First-principles data

formula  symmetry  method  bulk modulus [GPa]
ZrTi₂Fe₂Cu  I4mm, #107  EAM (force field)  139